Simulation summary

| Crystal | Symmetry | System | Functional | Result | experiment |
|---|---|---|---|---|---|
| (110) Cd2Sn2As3P surface | C2, #5 | - | r2SCAN+rVV10 | surface energy 0.81 J m⁻² | - |
| Lu6Ni2Ga | Immm, #71 | - | r2SCAN | K0 70 GPa | - |
| Y4Pd3Pb4 | R3 | double counting: fixed, kelvin: 600 | PBEsol+DMFT at 600 K with a fixed double counting | smaller of the magnetic-ion shares of the valence and conduction band edge states in DMFT, taken as 0 when no gap exists or a wide band sets it 0.00 % | - |
| (001) Na2Ti2O5 surface | C2/m, #12 | - | r2SCAN | surface energy 0.45 J m⁻² | - |
| Nb2Mn | I4/mmm | - | r2SCAN | net spin moment 0.00 μB/atom | - |
| CdSnP2 chalcopyrite | - | - | r2SCAN | volume 25.5 Å³/atom | - |
| BaPtIn2 | Cmcm, #63 | - | r2SCAN | heat of formation -0.78 eV atom⁻¹ | - |
| Sm3Co2Ge3 | Cmcm | - | r2SCAN | D_calc 8.12 g cm⁻³; E_hull (compound itself excluded from the hull) 45 meV/atom; electronic density of states at the Fermi level N(EF) 0.33 per eV per atom | - |
| CuHgSe2 | I-42d, #122 | - | r2SCAN | shear modulus 14 GPa; tensile modulus 38 GPa | - |
| LiCaNiH6 | F-43m, #216 | - | r2SCAN | shear modulus 24 GPa; tensile modulus 62 GPa | - |
| V12FeSi3 | Pmmm, #47 | - | r2SCAN | K0 197 GPa | - |
| Ba4AsBr5 | Immm, #71 | - | diffusion Monte Carlo on cohesion (with LDA's fixed nodes, against r2SCAN+rVV10) | ΔE_coh (DMC − DFT) -0.12 eV atom⁻¹ | - |
| Nb3Ge | P42/n, #86 | NM calculation | r2SCAN | heat of formation -0.38 eV atom⁻¹ | - |
| Ni3(PO4)(P2O7) | P21/c, #14 | - | r2SCAN+U | maximum local magnetic moment 1.73 μ_B; magnetic polarization J 0.00 T; E(lowest non-FM order) − E(FM) -5 meV per magnetic atom | - |
| Mn2O(BO3) | P21/c, #14 | - | r2SCAN+U | D_calc 4.25 g cm⁻³; E_hull (compound itself excluded from the hull) -9 meV/atom | - |
| (115) ZrPd15In4 surface | P4/mmm, #123 | - | r2SCAN | surface energy 1.37 J m⁻² | - |
| (211) Ta4NiGa surface | P4/mcc, #124 | NM calculation | r2SCAN | surface energy 2.70 J m⁻² | - |
| HfTa3Ga2 | Fmm2, #42 | - | r2SCAN, at 300 K with vibrations | phonon-corrected volume V at room temperature from the r2SCAN meta-GGA 17.43 Å³/atom | - |
| ScAu2Al | Fm-3m, #225 | - | LDA | volume 16.8 Å³/atom | - |
| Fe2Co3Si | P-3m1, #164 | - | r2SCAN | K0 213 GPa | - |
| MgPt2Si2 | C2/m | (11-1) surface | r2SCAN | WF 4.21 eV | - |
| CaPd3Si2 | C2/m, #12 | - | r2SCAN | K0 127 GPa | - |
| antifluorite Rb2Te | Fm-3m, #225 | - | r2SCAN+rVV10 | K0 13 GPa | - |
| tetragonal TlInSe2 | - | - | HSE06 | calculated band gap 1.10 eV | band gap 1.1 eV |